Calculated properties

- Ti-In compound Ti2In5 [#127], niobium on the titanium site, on 1 of 8 sublattice sites: DFT (PBEsol) substitution energy 0.3 eV
- UNI [#129], atomically thin sheet, 2-layer: HSE06+D3(BJ) magnetic moment 0.7 μB per atom